Relaxed structures from a DFT study of Na on Al's site at the threading mixed (a+c) dislocation in AlN (P63mc)

They can include metastable forms and reference structures, such as a clean host or a free molecule. Learned potentials proposed many of the starting structures, and made any amorphous part.

The defect in the dipole's cell (Al335N336Na), relaxed in r2SCAN:
672
Lattice="18.421 -18.8895 1.8583 18.7425 18.8895 -2.6399 0 0 9.9566" pbc="T T T"
N 16.718 11.701 -1.467
N 22.888 11.66 -1.546
Al 27.489 7.235 -1.4
N 19.826 11.701 -1.425
N 15.472 14.423 -1.377
Al 25.934 9.857 -1.267
N 21.557 14.383 -1.275
Al 13.496 9.937 -1.181
N 18.487 14.435 -1.224
Al 24.434 7.212 -1.079
Al 26.071 4.582 -1.039
Al 15.111 7.196 -1.013
Al 22.87 9.877 -1.001
Al 24.454 12.524 -1.019
N 20.391 17.106 -0.959
Al 18.262 7.208 -0.891
Al 21.367 7.204 -0.913
Al 16.658 9.903 -0.946
Al 19.781 9.899 -0.895
Al 15.172 12.678 -0.946
N 17.311 17.167 -0.914
Al 27.897 2.026 -0.762
Al 16.836 4.51 -0.806
Al 19.961 4.516 -0.774
Al 23.039 4.521 -0.844
Al 18.288 12.612 -0.798
Al 21.397 12.576 -0.822
Al 24.848 1.851 -0.678
Al 34.498 0.989 -0.584
Al 31.403 1.245 -0.64
Al 18.683 1.817 -0.585
Al 21.77 1.82 -0.609
Al 16.915 15.323 -0.591
Al 20.064 15.291 -0.566
Al 29.582 -0.511 -0.506
Al 26.653 -0.807 -0.41
N 31.866 4.666 -0.284
Al 18.9 18.012 -0.248
Al 9.44 0.45 -0.073
Al 33.416 3.709 -0.069
Al 28.533 -3.497 0.018
N 7.096 4.411 -0.017
Al 6.551 0.776 0.058
Al 3.494 0.867 0.074
Al 13.178 -3.685 0.236
N 8.835 7.092 0.289
Al 30.276 -6.204 0.444
Al 5.43 3.535 0.391
N 29.011 4.618 0.355
N 10.4 9.902 0.429
N 10.374 4.263 0.47
N 27.445 7.244 0.478
N 8.715 -4.668 0.634
Al 8.621 3.427 0.598
N 11.966 7.107 0.636
N 25.897 9.88 0.617
Al 11.766 -6.374 0.713
Al 7.195 6.202 0.694
N 13.516 9.941 0.737
N 7.168 -7.275 0.793
Al 30.579 3.812 0.78
N 26.058 4.561 0.84
N 24.415 7.212 0.808
Na 31.874 -3.575 0.863
Al 29.026 6.388 0.897
N 15.126 7.187 0.9
N 22.847 9.891 0.891
N 24.407 12.561 0.868
Al 10.255 -9.021 0.983
Al 10.27 -3.88 1.002
N 13.68 4.404 0.954
N 23.048 4.508 1.049
Al 10.364 6.115 1.028
N 18.27 7.205 1.013
N 21.365 7.202 0.982
Al 27.472 9.004 1.045
N 16.66 9.92 0.962
N 19.774 9.908 1.005
N 15.138 12.682 0.978
N 32.685 -1.461 1.076
N 27.936 1.954 1.124
N 16.857 4.49 1.102
N 19.977 4.503 1.126
N 18.272 12.628 1.108
N 21.364 12.601 1.075
Al 8.74 -6.416 1.205
N 5.816 -4.574 1.168
N 31.384 1.481 1.241
N 24.873 1.825 1.221
Al 11.941 8.962 1.168
N 34.514 1.073 1.32
N 12.504 1.605 1.324
N 15.609 1.757 1.308
N 18.706 1.798 1.317
N 21.794 1.801 1.292
Al 25.984 6.349 1.314
Al 13.521 11.777 1.306
N 19.998 15.327 1.336
N 16.843 15.368 1.338
N 29.572 -0.521 1.367
Al 27.629 3.748 1.397
Al 13.559 6.25 1.405
Al 15.077 9.017 1.445
Al 24.405 8.988 1.373
N 7.792 -1.97 1.5
N 20.527 -0.909 1.524
N 23.607 -0.899 1.505
N 26.669 -0.835 1.487
Al 12.163 3.433 1.534
Al 22.928 6.308 1.544
Al 22.901 11.657 1.541
N 4.724 -1.834 1.611
N 11.318 -1.336 1.631
N 14.354 -1 1.632
N 17.442 -0.921 1.563
Al 24.619 3.636 1.641
Al 16.716 6.31 1.589
Al 19.84 6.311 1.631
Al 18.22 9.012 1.578
Al 21.328 8.993 1.552
Al 16.685 11.728 1.589
Al 19.816 11.695 1.65
N 22.325 -14.387 1.717
N 19.21 -14.335 1.743
Al 7.377 -3.751 1.73
N 19.244 -3.615 1.749
N 22.34 -3.617 1.72
Al 34.273 -0.77 1.689
Al 15.325 3.577 1.71
Al 21.552 3.612 1.748
N 18.848 18.058 1.651
N 25.46 -3.588 1.768
Al 31.34 -0.48 1.805
N 9.414 0.483 1.79
Al 18.454 3.611 1.769
N 33.386 3.809 1.805
Al 15.215 14.436 1.767
Al 18.41 14.403 1.826
Al 21.526 14.361 1.806
N 16.156 -14.266 1.908
N 20.935 -11.684 1.876
N 24.081 -11.737 1.925
N 22.551 -9.019 1.926
N 20.94 -6.316 1.868
N 24.063 -6.319 1.894
N 16.175 -3.636 1.863
N 6.561 0.818 1.948
Al 23.375 0.921 1.93
Al 26.474 1.002 1.872
Al 29.564 1.386 1.936
Al 18.841 -17.977 1.974
N 17.837 -11.642 1.983
N 19.432 -8.99 1.96
N 25.695 -9.03 2.035
N 17.844 -6.308 1.961
N 27.208 -6.26 2.043
Al 4.387 -3.643 1.984
N 28.619 -3.463 1.964
Al 14.13 0.83 2.005
N 3.514 0.899 1.972
Al 17.2 0.895 1.985
Al 20.285 0.906 1.967
N 16.344 -8.979 2.138
N 13.153 -3.761 2.102
Al 33.041 2.029 2.067
Al 17.274 17.13 2.15
Al 20.354 17.076 2.116
Al 20.733 -15.296 2.227
N 14.779 -6.342 2.188
Al 19.02 -1.803 2.202
Al 22.103 -1.799 2.171
Al 25.193 -1.757 2.174
Al 28.293 -1.598 2.168
Al 11.174 0.518 2.174
Al 17.667 -15.255 2.32
N 14.768 -11.609 2.263
Al 15.949 -1.826 2.28
Al 9.483 -1.489 2.334
Al 6.34 -1.019 2.283
Al 3.238 -0.923 2.345
N 5.455 3.573 2.299
Al 22.475 -12.618 2.426
N 30.357 -6.149 2.398
Al 20.812 -4.507 2.368
Al 23.922 -4.498 2.378
Al 12.899 -1.972 2.394
Al 19.376 -12.579 2.461
Al 20.985 -9.902 2.51
Al 24.105 -9.932 2.543
N 13.268 -8.974 2.457
Al 19.406 -7.199 2.522
Al 22.506 -7.212 2.481
Al 17.741 -4.506 2.451
Al 27.062 -4.422 2.494
N 8.64 3.437 2.491
Al 17.902 -9.877 2.625
Al 25.641 -7.2 2.566
N 11.715 -6.344 2.591
N 30.419 3.745 2.558
N 7.226 6.225 2.603
Al 16.32 -12.533 2.659
N 11.728 -11.6 2.68
Al 27.241 -9.959 2.729
Al 16.345 -7.202 2.696
Al 14.719 -4.553 2.654
Al 8.192 1.591 2.65
Al 5.111 1.742 2.662
Al 2.03 1.803 2.676
Al 28.774 -7.146 2.808
Al 30.166 -4.328 2.809
N 10.144 -3.663 2.773
Al 31.964 4.635 2.841
N 28.954 6.378 2.778
Al 14.84 -9.855 2.889
N 10.206 -8.997 2.864
N 27.421 8.987 2.929
Al 13.296 -7.209 3.015
Al 7.1 4.373 3.046
N 10.419 6.121 2.95
Al 13.294 -12.493 3.053
N 8.686 -6.363 3.084
Al 11.702 -4.556 3.106
N 11.98 8.955 3.085
N 25.928 6.318 3.201
N 13.583 11.769 3.227
Al 11.788 -9.856 3.275
N 27.521 3.681 3.263
N 13.587 6.236 3.315
Al 8.809 7.083 3.349
N 24.368 8.971 3.262
N 12.142 3.445 3.425
N 22.889 6.282 3.438
N 15.101 9.009 3.356
N 21.311 8.984 3.449
N 22.888 11.66 3.431
Al 10.261 -7.249 3.454
N 31.81 -3.548 3.521
N 24.553 3.594 3.534
Al 29.081 4.641 3.46
N 16.714 6.295 3.494
N 19.818 6.292 3.53
N 18.223 9.007 3.481
Al 10.389 9.901 3.489
N 16.716 11.738 3.499
N 7.277 -3.666 3.596
N 34.224 -0.738 3.587
N 15.303 3.557 3.616
N 21.506 3.579 3.647
Al 10.414 4.288 3.552
Al 27.483 7.245 3.577
N 19.828 11.7 3.551
N 31.292 -0.479 3.676
N 18.421 3.585 3.673
Al 11.95 7.117 3.696
Al 25.933 9.86 3.711
N 18.473 14.423 3.731
N 21.553 14.38 3.7
N 15.335 14.501 3.674
Al 8.831 -4.626 3.752
N 23.331 0.88 3.832
N 26.431 0.959 3.776
N 29.53 1.348 3.826
Al 13.511 9.926 3.805
N 18.858 -17.941 3.875
Al 7.215 -7.258 3.89
N 4.315 -3.598 3.877
N 14.103 0.795 3.9
N 17.166 0.862 3.884
N 20.245 0.871 3.868
Al 26.066 4.587 3.94
Al 24.431 7.214 3.9
N 11.155 0.548 4.049
N 33.03 2.071 3.951
Al 13.656 4.447 4.015
Al 15.115 7.196 3.967
Al 16.661 9.917 4.028
Al 22.87 9.877 3.977
Al 24.455 12.524 3.959
N 20.388 17.103 4.017
N 17.311 17.167 4.049
N 20.751 -15.266 4.129
N 18.982 -1.836 4.101
N 22.07 -1.833 4.072
N 25.172 -1.794 4.077
N 28.263 -1.644 4.063
Al 32.617 -1.575 4.098
Al 23.036 4.523 4.135
Al 18.261 7.212 4.087
Al 21.366 7.204 4.065
Al 19.785 9.898 4.084
Al 15.169 12.648 4.063
N 17.674 -15.213 4.215
N 15.909 -1.865 4.176
N 9.425 -1.383 4.235
N 6.281 -0.965 4.185
N 3.181 -0.877 4.246
Al 27.887 2.05 4.221
Al 16.837 4.511 4.172
Al 19.96 4.518 4.204
Al 18.301 12.606 4.188
Al 21.4 12.574 4.156
N 22.489 -12.592 4.328
Al 5.824 -4.597 4.265
N 17.702 -4.533 4.344
N 20.79 -4.528 4.268
N 23.926 -4.517 4.285
N 12.881 -2.025 4.273
Al 24.846 1.857 4.302
N 19.377 -12.555 4.357
N 20.982 -9.891 4.41
N 19.385 -7.205 4.418
N 22.504 -7.216 4.386
N 27.138 -4.426 4.408
Al 34.496 1.003 4.383
Al 31.407 1.283 4.357
Al 12.504 1.671 4.394
Al 15.593 1.789 4.382
Al 18.684 1.817 4.393
Al 21.771 1.82 4.37
Al 16.99 15.344 4.409
Al 20.067 15.287 4.411
N 16.306 -12.502 4.544
N 17.883 -9.866 4.517
N 24.121 -9.921 4.451
N 25.672 -7.198 4.483
N 14.659 -4.587 4.538
Al 29.583 -0.451 4.484
N 8.141 1.656 4.541
Al 17.38 -17.022 4.609
N 27.278 -9.954 4.644
N 16.305 -7.212 4.584
Al 7.737 -2.045 4.599
Al 17.426 -0.896 4.641
Al 20.507 -0.89 4.601
Al 23.588 -0.875 4.583
Al 26.652 -0.78 4.578
N 1.985 1.847 4.575
N 5.069 1.789 4.561
N 28.857 -7.114 4.731
Al 4.688 -1.868 4.688
Al 11.289 -1.217 4.726
Al 14.34 -0.956 4.708
N 31.892 4.702 4.706
Al 18.907 18.014 4.733
Al 19.25 -14.366 4.826
Al 22.347 -14.416 4.791
N 14.804 -9.853 4.774
N 30.666 -4.09 4.762
Al 19.234 -3.596 4.827
Al 22.327 -3.598 4.794
Al 25.452 -3.554 4.839
N 13.254 -12.482 4.932
N 13.24 -7.233 4.899
Al 20.936 -6.303 4.946
Al 16.175 -3.609 4.948
Al 9.44 0.45 4.906
Al 33.421 3.719 4.918
Al 16.217 -14.299 5.001
Al 20.951 -11.696 4.954
Al 24.077 -11.747 4.994
Al 19.445 -8.987 5.041
Al 22.548 -9.015 5.001
Al 17.852 -6.294 5.044
Al 24.054 -6.305 4.967
N 11.62 -4.634 4.974
Al 28.614 -3.332 4.972
Al 6.55 0.776 5.036
N 7.096 4.411 4.96
Al 17.875 -11.653 5.07
Al 25.68 -9.025 5.104
Al 27.205 -6.237 5.126
Al 3.493 0.867 5.051
N 11.741 -9.87 5.157
Al 16.374 -8.973 5.226
Al 13.179 -3.684 5.213
N 10.203 -7.276 5.334
Al 14.801 -6.32 5.282
N 28.969 4.664 5.319
N 8.836 7.092 5.264
Al 14.828 -11.619 5.353
Al 5.43 3.534 5.369
N 10.373 4.263 5.447
N 10.406 9.899 5.394
Al 30.432 -6.193 5.455
N 27.435 7.259 5.458
Al 13.312 -8.981 5.551
N 8.714 -4.667 5.613
Al 8.62 3.427 5.576
N 11.967 7.107 5.613
N 25.894 9.885 5.596
Al 11.766 -6.373 5.691
Al 30.548 3.926 5.711
Al 7.195 6.202 5.67
N 13.524 9.935 5.721
Al 11.786 -11.617 5.778
N 7.168 -7.273 5.771
N 26.055 4.561 5.821
N 24.412 7.213 5.786
N 24.408 12.563 5.847
N 13.68 4.403 5.932
Al 29.014 6.417 5.882
N 15.128 7.184 5.879
N 16.668 9.915 5.934
N 22.848 9.891 5.869
Al 10.254 -9.017 5.96
Al 10.27 -3.879 5.979
N 32.664 -1.552 5.977
N 23.048 4.507 6.028
Al 10.364 6.115 6.006
N 18.271 7.203 5.99
N 21.365 7.201 5.961
Al 27.468 9.014 6.026
N 19.777 9.906 5.984
N 15.167 12.651 5.953
N 5.815 -4.574 6.146
N 27.944 1.961 6.104
N 16.858 4.489 6.08
N 19.978 4.502 6.104
Al 11.941 8.961 6.15
N 18.283 12.627 6.093
N 21.369 12.6 6.053
Al 8.74 -6.415 6.183
Al 32.377 -3.352 6.226
N 24.879 1.822 6.202
N 34.513 1.046 6.286
N 31.446 1.365 6.255
N 12.504 1.605 6.302
N 15.61 1.757 6.286
N 18.707 1.797 6.295
N 21.796 1.8 6.27
Al 25.98 6.351 6.293
Al 13.536 11.774 6.316
N 20.019 15.324 6.311
N 16.933 15.382 6.289
N 29.572 -0.533 6.35
Al 27.627 3.755 6.385
Al 13.559 6.25 6.383
Al 15.083 9.014 6.425
Al 24.405 8.989 6.351
N 17.334 -16.982 6.506
N 7.791 -1.97 6.478
N 17.443 -0.921 6.541
N 20.529 -0.909 6.502
N 23.612 -0.901 6.482
N 26.681 -0.842 6.471
Al 12.164 3.432 6.512
Al 22.928 6.307 6.523
Al 21.329 8.992 6.532
Al 22.904 11.656 6.521
N 4.723 -1.835 6.588
N 11.319 -1.336 6.609
N 14.354 -1 6.61
Al 24.618 3.634 6.62
Al 16.718 6.309 6.568
Al 19.841 6.309 6.609
Al 18.224 9.008 6.557
Al 16.699 11.716 6.586
Al 19.824 11.692 6.633
N 18.86 18.059 6.63
N 22.325 -14.387 6.695
N 19.211 -14.333 6.721
Al 7.377 -3.751 6.708
N 19.247 -3.614 6.726
N 22.347 -3.617 6.696
N 25.482 -3.592 6.74
Al 34.29 -0.78 6.657
Al 15.325 3.577 6.688
Al 18.454 3.611 6.748
Al 21.553 3.611 6.727
Al 15.308 14.444 6.743
N 20.943 -6.316 6.846
N 16.177 -3.635 6.841
N 28.706 -3.502 6.849
Al 31.328 -0.513 6.809
N 9.414 0.482 6.768
N 33.394 3.785 6.787
Al 18.441 14.404 6.831
Al 21.538 14.36 6.787
N 16.159 -14.261 6.887
N 20.936 -11.683 6.854
N 24.081 -11.737 6.902
N 19.434 -8.989 6.938
N 22.552 -9.018 6.904
N 17.846 -6.307 6.939
N 24.069 -6.321 6.871
N 6.56 0.816 6.925
N 3.513 0.897 6.95
Al 20.287 0.906 6.945
Al 23.379 0.919 6.908
Al 26.487 0.999 6.856
Al 29.599 1.414 6.911
Al 18.839 -17.976 6.95
N 17.84 -11.639 6.962
N 25.696 -9.03 7.013
N 27.22 -6.269 7.029
Al 4.386 -3.644 6.962
Al 14.13 0.83 6.983
Al 17.201 0.895 6.963
Al 33.053 2.003 7.05
N 16.347 -8.975 7.115
N 13.154 -3.76 7.08
Al 22.105 -1.799 7.149
Al 17.294 17.124 7.14
Al 20.363 17.074 7.096
Al 20.733 -15.296 7.205
N 14.775 -11.597 7.239
N 14.781 -6.341 7.166
Al 19.021 -1.803 7.18
Al 25.199 -1.761 7.152
Al 28.313 -1.635 7.154
Al 11.174 0.517 7.152
Al 17.669 -15.251 7.298
N 30.415 -6.168 7.337
Al 20.816 -4.506 7.345
Al 15.949 -1.826 7.258
Al 9.484 -1.49 7.312
Al 6.34 -1.02 7.261
Al 3.239 -0.925 7.323
N 5.454 3.57 7.276
Al 19.377 -12.578 7.44
Al 22.475 -12.618 7.404
N 13.27 -8.97 7.435
Al 17.743 -4.505 7.429
Al 23.933 -4.498 7.354
Al 12.9 -1.971 7.372
Al 20.985 -9.901 7.489
Al 24.106 -9.933 7.522
Al 19.408 -7.198 7.5
Al 22.508 -7.211 7.46
Al 25.646 -7.2 7.55
Al 27.111 -4.422 7.46
N 8.639 3.434 7.468
N 30.414 3.698 7.475
Al 16.323 -12.529 7.636
Al 17.904 -9.875 7.603
N 11.716 -6.342 7.569
Al 14.72 -4.551 7.632
Al 8.192 1.59 7.628
Al 5.11 1.74 7.64
N 7.22 6.217 7.58
N 11.728 -11.591 7.659
Al 27.245 -9.958 7.703
Al 16.347 -7.2 7.674
N 10.145 -3.661 7.75
Al 2.03 1.802 7.654
N 10.204 -8.993 7.841
Al 28.799 -7.142 7.781
Al 31.961 4.6 7.808
N 28.961 6.358 7.763
N 8.839 8.908 7.761
Al 14.844 -9.848 7.868
N 10.417 6.114 7.929
N 27.423 8.982 7.909
Al 13.304 -12.464 8.037
Al 13.297 -7.206 7.994
Al 30.388 -4.353 7.986
Al 7.098 4.368 8.023
N 8.687 -6.361 8.062
Al 11.703 -4.554 8.083
N 32.154 -3.483 8.054
N 11.969 8.942 8.067
N 25.93 6.314 8.178
N 24.368 8.97 8.24
N 13.521 11.784 8.23
Al 11.788 -9.848 8.253
N 27.532 3.672 8.251
N 13.585 6.232 8.293
Al 8.802 7.071 8.326
N 15.092 9.008 8.335
Al 10.261 -7.246 8.433
N 12.142 3.442 8.404
N 22.89 6.281 8.417
N 21.311 8.984 8.428
N 34.239 -0.752 8.544
N 24.556 3.591 8.512
Al 10.414 4.285 8.531
Al 29.106 4.612 8.451
N 16.713 6.294 8.473
N 19.819 6.289 8.509
N 18.224 8.998 8.46
Al 10.362 9.869 8.462
N 7.28 -3.665 8.574
N 15.303 3.555 8.594
N 21.507 3.578 8.626
Al 8.833 -4.625 8.73
N 31.312 -0.551 8.675
N 18.421 3.584 8.651
Al 11.949 7.111 8.674
N 20.243 0.872 8.846
N 23.329 0.879 8.81
N 26.433 0.946 8.757
N 29.533 1.303 8.79
N 18.859 -17.944 8.851
Al 7.215 -7.255 8.869
N 4.322 -3.598 8.854
N 14.103 0.795 8.879
N 17.165 0.861 8.862
N 33.031 2.046 8.929
N 28.251 -1.716 9.049
N 11.155 0.548 9.028
Al 13.656 4.445 8.993
N 20.75 -15.268 9.107
N 18.978 -1.837 9.079
N 22.063 -1.833 9.05
N 25.155 -1.8 9.053
N 17.673 -15.22 9.193
Al 5.829 -4.596 9.244
N 20.778 -4.53 9.245
N 15.907 -1.865 9.154
Al 32.678 -1.61 9.163
N 9.426 -1.383 9.214
N 6.283 -0.964 9.163
N 3.186 -0.876 9.223
N 19.374 -12.558 9.336
N 22.486 -12.596 9.306
N 17.697 -4.535 9.322
N 23.89 -4.523 9.259
N 12.88 -2.026 9.251
N 20.978 -9.894 9.388
N 24.112 -9.93 9.429
N 19.38 -7.208 9.396
N 22.493 -7.221 9.363
N 27.017 -4.456 9.373
Al 12.504 1.67 9.373
Al 15.592 1.788 9.361
N 16.303 -12.509 9.522
N 17.88 -9.869 9.495
N 25.641 -7.219 9.46
N 14.657 -4.588 9.517
N 8.142 1.656 9.519
N 5.07 1.79 9.539
Al 17.379 -17.031 9.587
N 16.302 -7.215 9.563
Al 7.738 -2.045 9.577
Al 17.424 -0.896 9.619
Al 20.503 -0.889 9.579
Al 23.582 -0.876 9.561
N 1.986 1.847 9.553
N 28.781 -7.218 9.693
N 30.024 -4.497 9.747
Al 4.692 -1.868 9.666
Al 11.288 -1.217 9.704
Al 14.339 -0.957 9.686
Al 19.249 -14.369 9.804
Al 22.346 -14.418 9.769
N 14.801 -9.861 9.754
Al 19.227 -3.597 9.806
Al 22.31 -3.599 9.771
Al 25.409 -3.566 9.81
N 13.251 -12.502 9.914
Al 20.948 -11.698 9.933
N 13.239 -7.236 9.878
Al 20.93 -6.305 9.924
Al 24.04 -6.309 9.943
Al 16.173 -3.609 9.926
Al 16.217 -14.306 9.98
Al 24.074 -11.753 9.971
Al 17.872 -11.656 10.048
Al 19.442 -8.989 10.02
Al 22.543 -9.019 9.978
Al 17.849 -6.295 10.023
N 11.618 -4.635 9.952
N 11.74 -9.877 10.135
Al 25.671 -9.037 10.078
Al 27.175 -6.26 10.078
Al 16.371 -8.977 10.205
Al 14.825 -11.629 10.336
N 10.203 -7.279 10.313
Al 14.8 -6.322 10.261
Al 13.311 -8.985 10.53
Al 11.789 -11.625 10.76
N 17.332 -16.989 11.483
